Simulation summary

DFT (r2SCAN) run on Nb2Fe3Ru in #166, Ru-99 Mossbauer data finished: chemical isomer shift of Ru relative to ruthenium metal = 0.25 mm/s, Ru quadrupole coupling constant = -0.22 mm/s, EFG V_zz (Ru) = -2.84 ×10²¹ V/m², asymmetry parameter η of the Ru EFG tensor = 0.00
DFT (r2SCAN) run on Yb-123 (Ba2YbCu3O7) finished: volume dependence of the magnetic moment, ∂ln m/∂ln V = 0.18, bulk modulus B = 119 GPa [measured: bulk modulus = 155 GPa (powder, oxygen-deficient O7-δ, high-pressure X-ray diffraction)]
DFT (r2SCAN) run on Sc4Sn2CN in #164 finished: ε_1 at 633 nm = -1.4, imaginary permittivity ε″ at 633 nm = 18
r2SCAN+rVV10 run on CrMoSe2S2 in #187 finished: electron density-of-states effective mass = 3.7 m0, effective density of states in the conduction band at room temperature = 1.8e+20 cm^-3, gap to the next-higher conduction band in the same spin channel = 0.00 eV, hole mass = 0.93 m0, density of states effective mass of holes = 0.95 m0, N_v at room temperature = 2.3e+19 cm^-3
r2SCAN+rVV10 run on Ba7AgBi2O2 in #139 finished: bulk modulus K = 35 GPa
DFT (r2SCAN) run on Na2S5 in #62 finished: m*_h,b = 1.3 m0, m_h* (∥ a) = 2.7 m0, m_h* (∥ c) = 2.8 m0
DFT (r2SCAN) run on AgAu2Zn in #71 finished: mean Bader basin volume V_Bader of Ag = 16.3 Å3, mean Bader basin volume V_Bader of Au = 19.2 Å3, mean Bader basin volume V_Bader of Zn = 12.0 Å3
hybrid DFT (HSE06) run on RbPbFeBr5 in #15 finished: theoretical bandgap energy = 3.34 eV
r2SCAN+rVV10 run on LaPS4 in #14 finished: EFG V_zz (La) = 5.99 ×10²¹ V/m², asymmetry parameter η of the La EFG tensor = 0.71, unsigned quadrupole coupling constant (QCC) of La = 29.8 MHz, frequency of the uppermost La NQR line = 6.05 MHz, EFG V_zz (P) = -1.87 ×10²¹ V/m², asymmetry parameter η of the P EFG tensor = 0.84
DFT (r2SCAN) run on CoNiZn4 in #65 finished: Co 3d contribution to N(E_F) in states per eV per Co atom = 0.94, Ni 3d contribution to N(E_F) in states per eV per Ni atom = 0.46, Zn 3d contribution to N(E_F) in states per eV per Zn atom = 0.012
r2SCAN+rVV10 run on In2BiSb in #115 finished: EFG V_zz (In) = 1.17 ×10²¹ V/m², asymmetry parameter η of the In EFG tensor = 0.80, unsigned quadrupole coupling constant (QCC) of In = 21.9 MHz, frequency of the uppermost In NQR line = 3.46 MHz, EFG V_zz (Bi) = 1.10 ×10²¹ V/m², asymmetry parameter η of the Bi EFG tensor = 0.00
r2SCAN+rVV10 shifted to the HSE06 gap run on RbCaSbCl6 in #149 finished: direct optical absorption onset E_onset at 1 μm⁻¹ = 4.36 eV, theoretical absorption onset relative to the band gap = 0.00 eV, direct optical absorption onset E_onset at 10 μm⁻¹ = 4.47 eV, optical absorption coefficient for vertical transitions at a wavelength of 589 nm = 0.00 per μm, theoretical maximum power conversion efficiency of a 0.5 μm thick solar cell from direct absorption = 0.0 %
DFT (r2SCAN) run on Y6Pt5Ag in #71 finished: ΔE_f = -1.13 eV/atom
DFT (r2SCAN) run on HfZr2Ni2Rh2As4 in Pm finished: theoretical band gap with SOC = 0.00 eV
DFT (r2SCAN) run on Li2SmErSe4 in #10 finished: hole effective mass perpendicular to the bc plane = 0.35 m0, m_h* (∥ c) = 1.9 m0, m*_h,b = 1.9 m0
r2SCAN+rVV10 run on C12H11BrO4 in #2 finished: EFG V_zz (Br) = 69.0 ×10²¹ V/m², asymmetry parameter η of the Br EFG tensor = 0.01, unsigned quadrupole coupling constant (QCC) of Br = 515 MHz, frequency of the uppermost Br NQR line = 258 MHz
DFT (r2SCAN) run on Ir7Pt in #225 finished: mean Bader basin volume V_Bader of Ir = 14.3 Å3, mean Bader basin volume V_Bader of Pt = 14.4 Å3
hybrid DFT (HSE06) run on MnWO4 in P21/c finished: theoretical bandgap energy = 0.84 eV
r2SCAN shifted to the HSE06 gap run on CuCdPu2O8 in Cmmm finished: refractive index n (λ → ∞) = 2.57, electronic dielectric constant = 6.60, refractive index n (λ = 589 nm) = 3.00, birefringence Δn at long wavelengths = 0.669, Δn(589 nm) = 1.263, direct optical absorption onset E_onset at 1 μm⁻¹ = 2.29 eV
DFT (r2SCAN) run on TiVMoZn in P4mm finished: ε_2 at 3 eV excluding the intraband (Drude) term = 20, ε_2 at 5 eV excluding the intraband (Drude) term = 10
DFT (r2SCAN) run on Sr2Pd4Ge3P in #115 finished: ρλ along the worst axis = 57.5 ×10⁻¹⁶ Ω m²
r2SCAN+U run on CoRh2GeO6 in #146 finished: energy above the convex hull = 31 meV per atom, ρ_calc = 7.04 g/cm3
DFT (r2SCAN) run on Mg5Pt4Ge in P4/mmm finished: ε_2 at 0.5 eV excluding the intraband (Drude) term = 91, ε_2 at 0.75 eV excluding the intraband (Drude) term = 45, ε_2 at 1 eV excluding the intraband (Drude) term = 32, ε_2 at 1.25 eV excluding the intraband (Drude) term = 26, ε_2 at 1.5 eV excluding the intraband (Drude) term = 20, ε_2 at 2 eV excluding the intraband (Drude) term = 14
DFT (r2SCAN) run on Sr2CuGa3Sn4 in #115 finished: unscreened Drude plasma energy = 5.12 eV, lowest principal unscreened plasma frequency = 1.71 eV, lowest plasmon energy ħω_pl = 12.40 eV, solar absorptance of an opaque sample = 38 %, luminous transmittance of a 10 nm thick film = 18 %, bandwidth of hyperbolic dispersion = 0.30 eV